Computed values

## AgIn (space group C2/m, #12), +1.5% isotropic strain within the (001) plane
LDA results
electronic DOS in a window of about ±0.2 eV centered on the Fermi energy: 0.319 states/eV per atom
average vF: 11.99 10⁵ m/s
mean in-plane stress σ∥ (positive = tensile): 1.341 GPa